DFT results

gaseous AlBr3(CO)
functional: PBE0-D3(BJ)
R(Al-Br), central atom-ligand: 2.251 Å
R(Al-C), central atom-ligand: 2.155 Å
IAO atomic charge at the Al centre: 0.72 e
atoms-in-molecules (AIM) charge of the central Al atom: 2.36 e

rutile GeO2 (P42/mnm), N migration by the interstitial mechanism, path: the lowest for long-range travel, charge -1
functional: hybrid DFT (HSE06)
remark: not checked against measurements
diffusion barrier: 2.30 eV
pressure derivative of the migration barrier, dE_m/dP: -3.0 Å³
dE_m/dε for in-plane biaxial strain, (001) plane (ε > 0 in tension): 189 meV/%
lowest (signed) strain coefficient of the migration energy among orientations, under uniaxial tension along [100]: 27 meV/%
max. dE_m/dε over orientations (uniaxial stress ∥ [100], tensile ε > 0): 76 meV/%

cubic metallic silver (Ag) (Fm-3m, #225), Ti solute–vacancy exchange jump into a neighboring Ag site, 2.9 Å hop along (0, 0.5, 0.5) in fractional coordinates
functional: r2SCAN + a wind-force scattering model
remark: this method missed its lab check; rough, as its electronic state may switch along the path; the functionals differ widely; not relaxed in its magnetic state
electron-wind parameter K = ρZ_wind for I ∥ jump vector, counted negative when the wind drives the atom along the electron flow: -441 micro-ohm cm

F⁻ production by DEA to gas-phase CHFI with CHI as the neutral fragment
functional: PBE0-D3(BJ)//ωB97X-D3(BJ)
remark: not checked against measurements; a ground state's spin is unsure
thermochemical threshold at 0 K: 1.80 eV

amorphous Ta2O5, reaction Ta-O + HF → Ta-F + H-O of one molecule with one Ta-O bond, at the bond with the lowest transition state found
functional: r2SCAN+rVV10
remark: barely checked against measurements; a learned potential made the glass; probably about 0.2 eV too low, to judge by coupled cluster on molecules; the search is unsure in glasses with a metal; the molecule may have easier ways to react; the attacked bond doesn't fully break; includes the molecule's move from another atom, where it may react more easily
activation barrier ΔE‡ referenced to the molecule's most stable precursor state at the bond: 0.02 eV

Cu2O(100) with bridging OH at an areal density of 5.6/nm², standing in for copper's native oxide, reaction MoF6 → MoF5* + F*, 1.43 nm² periodic slab model
functional: rev-vdW-DF2//r2SCAN+rVV10
remark: r2SCAN+rVV10 missed its lab check on barriers; a spin crossing wasn't calculated; a structure isn't fully relaxed; an electron probably moves on adsorption; the adsorbed molecule is an ion
surface reaction barrier starting from the adsorbed state: 0.87 eV

reaction Mo((CH3)3CN)2Cl2* + AlH3* → Mo((CH3)3CN)2Cl* + AlH3Cl* on Mo(110)
functional: harmonic transition-state theory on optB88-vdW//rev-vdW-DF2
remark: the same calculation in rev-vdW-DF2 missed its lab check on barriers; a lower path, on which other bonds change too, may exist; the barrier may be far too high, as the path may not begin at the reactant's lowest pose
lg(kf/s⁻¹) at 200 °C, site-normalised, unit coverages: 3.5
lg(kf/s⁻¹) at 300 °C, site-normalised, unit coverages: 4.9
lg(kf/s⁻¹) at 400 °C, site-normalised, unit coverages: 5.9

Ru(0001) with one hcp-bound O atom per four top-layer Ru atoms (2×2 periodicity), Ru atom (in C9H9O3Ru; bonded to 7 C) of the adsorbed product of the step Ru(dmbd)(CO)3 → C9H9O3Ru* + H* (Ru(dmbd)(CO)3 dissociates at a C-H bond of one of the diene's methyls; dmbd = 2,3-dimethylbutadiene), coverage 0.99 × 10¹⁴ cm⁻²
functional: r2SCAN on r2SCAN+rVV10 geometries
remark: the product may have lower forms
Bader atomic charge q(Ru) in the electronic ground state: 0.66 e
Ru Bader charge (core-hole state, incl. hole charge): 0.28 e
extra electrons in the adsorbate's Bader volumes with the core hole relative to the ground state (overestimate of charge transfer): 0.97

reaction of the F⁻ anion with Si(OH)2F–OSiH3 (model compound for SiO2) that cleaves the Si–O linkage in water, 3 added explicit waters, c(etchant) = 1 mol/L, along the associative path
functional: DLPNO-CCSD(T)/CBS//B3LYP-D4 plus ωB97M-V/SMD solvation
remark: this method missed its lab check
Gibbs energy change ΔG for forming the prereaction complex from the separated reactants at 25 °C: 14.9 kJ mol⁻¹
Gibbs free energy of the first transition state (Si-F bond formation) relative to the separated reactants at 25 °C: 28.6 kJ mol⁻¹
free energy ΔG of the reaction intermediate referenced to infinitely separated reactants (adduct, 25 °C): 2.9 kJ mol⁻¹
Gibbs free energy change ΔG on going from the separated reactants to the second TS (Si–O scission) at 25 °C: 64.5 kJ mol⁻¹
ΔGPC relative to isolated reactants (T = 25 °C): 12.1 kJ mol⁻¹

wurtzite AlN (P63mc), Sb on Al's site
functional: G₀W₀@r2SCAN + r2SCAN relaxation energies
remark: a charge may not be stable; the host's gap may be too narrow; not converged with the cell's size; not checked against measurements
charge-state transition level (+1/0) referenced to the VBM: 3.46 eV
charge-state transition level (0/-1) referenced to the VBM: 5.14 eV
charge-state transition level (-1/-2) referenced to the VBM: 5.21 eV

gas-phase reaction AsH2Cl → AsH + HCl
functional: ωB97M-V//PBE0-D3(BJ)
remark: not checked against measurements
enthalpy of reaction at 298 K: 165.4 kJ mol⁻¹
reaction Gibbs free energy at 298 K and 1 bar: 128 kJ mol⁻¹
reaction Gibbs free energy at 500 K and 1 bar: 102 kJ mol⁻¹
reaction Gibbs free energy at 700 K and 1 bar: 76 kJ mol⁻¹

polar orthorhombic (Pca21) Hf0.5Zr0.5O2 with Ge on 6.25% of the cation sites, in-plane lattice fixed to the polar phase's (111) plane at -2% biaxial strain, most stable orientation of this phase, one Hf15Zr15Ge2O64 special quasirandom structure
functional: DFT (r2SCAN)
remark: not checked against measurements
relative energy with respect to the ferroelectric Pca2_1 film: 0.0 meV per formula unit

the aqueous cleavage of the Si-H bond of SiH(SiH3)2-H (a cluster model of silicon) by HF, 3 further explicit waters, etchant at 1 mol/L, associative path
functional: ωB97M-V/SMD//B3LYP-D4
remark: this method missed its lab check
gas-phase electronic contribution to the activation free energy at 25 °C: 97.2 kJ mol⁻¹
contribution of implicit solvation to the free energy of activation at 25 °C: -56.0 kJ mol⁻¹
zero-point component ΔE_ZPE of the Gibbs activation energy at 25 °C: -1.5 kJ mol⁻¹
thermal enthalpy contribution to the Gibbs free energy of activation at 25 °C: 1.5 kJ mol⁻¹
-TΔS term in the Gibbs free energy barrier at 25 °C: 44.5 kJ mol⁻¹

isolated slab with 5 metal-atom layers built from bulk P21/c HfO2 in the (-111) orientation, biaxially strained by -1.5%, no adsorbates
functional: r2SCAN+rVV10
remark: not checked against measurements
cation interlayer distance d_1,2, counted from the surface and averaged over the two sides of the slab: 3.176 Å
cation interlayer distance d_2,3, counted from the surface and averaged over the two sides of the slab: 3.167 Å

dissociation of adsorbed SiH2Cl into SiH2* and Cl* on Si-terminated C54 TiSi2(111)
functional: r2SCAN+rVV10//rev-vdW-DF2
remark: the same calculation in rev-vdW-DF2 missed its lab check
forward barrier Ea,fwd, referenced to the adsorbed reactant: 0.17 eV

SiMe3(OH) adsorbed on Si(111), with one H on each top Si atom, associative (non-dissociative) adsorption at 0.87 nm⁻²
functional: RPBE-D3//r2SCAN+rVV10
remark: not checked against measurements
ΔE_ads (negative means binding): -0.30 eV

bare CoSi2(111) slab whose topmost trilayer is Si–Co–Si, Zr atom (bonded to 4 N, and to 3 Co of the surface) of intact adsorbed Zr(NMe2)4, coverage 0.91 × 10¹⁴ cm⁻²
functional: RPBE ΔSCF on r2SCAN+rVV10 geometries
remark: its lab check passed, but had no case like this; its calibration, in a metal, may not carry over; less sure for a transition metal in a compound
Zr 3d5/2 BE (vs. EF, one-point calibration to experiment): 180.37 eV

second intermediate in the aqueous cleavage of the Si-Ge bond of Si(OSiH3)3-GeH3 (a cluster model of SiGe under its native oxide) by F⁻, 3 further explicit waters, etchant at 1 mol/L, associative path; at this point: with the bond broken and a new group on the center
functional: ωB97M-V/SMD//B3LYP-D4
partial charge on the central Si from IAO population analysis: 2.00 e
IAO atomic charge on the departing Ge atom: -0.39 e
Si-F WBO (newly formed bond): 0.63

gas-phase dissociation BCl3(NCMe) → BCl3 + MeCN, NCMe: acetonitrile
functional: B2GP-PLYP-D3(BJ)//ωB97X-D3(BJ)
remark: not checked against measurements
bond dissociation energy D_0: 0.33 eV

(101)-oriented alpha-cristobalite SiO2 with a silanol number of 4.9 OH/nm2 (all single silanols), reaction O-H* + SiH3(NMe2) → O-SiH3* + HNMe2 (first ligand exchange), computational cell spanning 1.63 nm^2
functional: HSE06-D3(BJ)//r2SCAN+rVV10
slab ε_LUMO referenced to the vacuum level (after the step, any evolved gas removed): -1.29 eV

second transition state in the aqueous cleavage of the Si-Si bond of Si(SiH3)(OH)2-SiH3 (a cluster model of silicon) by water (helped by F⁻), 3 further explicit waters, etchant at 1 mol/L, associative path; at this point: Si-Si breaks
functional: B3LYP-D4/C-PCM
interatomic distance r(Si-Si) for the bond to the departing group: 2.997 Å
unsigned wavenumber of the imaginary mode: 105 cm⁻¹

La-substituted wurtzite Al0.67Sc0.33N (8.33% cation-site substitution), (0001) film, εxx = εyy = 0%, single SQS cell (Al28Sc16La4N48), single ferroelectric domain
functional: r2SCAN+rVV10
remark: this method missed its lab check
effective piezoelectric coefficient d33,f of a clamped film along the film normal: 11.22 pm/V

amorphous In-Ga-Zn oxide (In:Ga:Zn = 3:1:2), O atom (bonded to 3 In; 3.37 Å from the defect) at interstitial H (charge -1; as a hydroxyl; nearest metals Zn at 2.4 Å, Zn at 2.4 Å, Zn at 2.5 Å, In at 2.8 Å and In at 2.9 Å)
functional: LAK on r2SCAN geometries
remark: such values missed their lab check; a learned potential made the glass; metals trap two of the electrons, and in HSE06 such forms are almost never as stable as charge +1
¹⁷O C_Q: 4.04 MHz

an O vacancy with added N near the interface of amorphous Al2O3 on amorphous InGaZnO4, 1.5 Å into the amorphous InGaZnO4 from interface 1
functional: hybrid DFT (HSE06)
remark: one site in one model; this method missed its lab check
isotropic part of the 14N hyperfine tensor at the atom with the largest spin, charge state +3: 22.9 MHz

amorphous WO3 with 4.1 OH/nm² (model of the native oxide on W), reaction MoO2(acac)2 → MoO2(acac)* + acac* (MoO2(acac)2 = bis(acetylacetonato)dioxomolybdenum), A = 1.46 nm², P = 10 Pa
functional: transition-state theory on r2SCAN+rVV10
remark: this method missed its lab check on sticking probabilities; from a constrained structure, not a true saddle; one patch of a glass that a learned potential made; with estimated vibrations
Arrhenius activation energy of the reaction from the adsorbed state at 250 °C: 1.71 eV
lg(A/s⁻¹) for the forward reaction of the adsorbed reactant, T = 250 °C: 11.1
log10 of the rate constant from the adsorbed state in s⁻¹ at 250 °C: -5.4
log kb (base 10, backward reaction, s⁻¹) at 250 °C: -8.7
log10 of the reaction probability per surface collision at 250 °C: -11.3

H adatom on β-Si3N4(0001) bearing 6.0 OH and 6.0 NH groups per nm², coverage of 0.67 × 10¹⁴ cm⁻²
functional: r2SCAN+rVV10
remark: the surface is metastable, as it has a lower form
minimum nonbonded H(ads)···H(surf) distance: 2.30 Å

a-InGaZnO (In:Ga:Zn = 3:1:1) with one O atom replaced by N, original O-site coordination: 1 Zn + 2 In at 1.92, 2.06 and 2.08 Å, respectively
functional: HISS
remark: a learned potential made the glass; not checked against measurements, and a related check on crystals missed; a single hole may be bound too weakly; one site in one model
effective U of the defect: 0.48 eV

α-Al2O3(0001) (hydroxylated, bridging OH: 15.3 nm⁻²), band of the bend of OH bonded to two Al (the 2nd highest in wavenumber of 3 such; one mode per cell) at the reacting site before the step O-H* + MoF6 → O-MoF5* + HF, slab model with a cell area of 1.4 nm²
functional: rev-vdW-DF2
remark: such values missed their lab check in r2SCAN+rVV10; less sure, as it couples to atoms that were held
ω_harm: 795 cm⁻¹

Y-substituted wurtzite AlN (8.33% cation-site substitution), (0001) film, -3% epitaxial strain, one Al44Y4N48 SQS supercell
functional: DFT (PBEsol)
remark: the same calculation in r2SCAN+rVV10 missed its lab check
εxx^∞ (x ⊥ c): 4.82
high-frequency dielectric constant parallel to the c axis: 5.07

gas-phase reaction between InF3 and SiCl3 yielding InF2 and SiCl3F by abstraction
functional: ωB97X-D3(BJ)
length of the reacting In–F bond in the first reactant: 1.92 Å
Mayer bond order in reactant 1 of the In–F bond involved in the reaction: 0.91
q_Hirshfeld(In) in the first reactant: 0.99 e

F-terminated rutile TiO2(110) with terminal and bridging fluorine densities of 5.2 and 5.2 nm⁻², respectively, etch step *TiF + *O + HF(g) + HF(g) → *TiF-F + *O-H + HF(g) (HF splitting its H-F bond over TiF and O, with a second HF as the proton's relay), in-plane supercell area: 1.15 nm2
functional: r2SCAN+rVV10
remark: not checked against measurements; a better way to the gas may need less; sensitive to the slab's thickness; the surface is metastable, as it has a lower form
energy of the desorbed gaseous product relative to its adsorbed state: 0.42 eV

zinc blende AlN with Cr on 50% of the cation sites, stress-free, one quasi-random Al24Cr24N48 cell
functional: DFT (PBEsol)
remark: not checked against measurements; an electronic state is unsure
lattice parameter a: 4.380 Å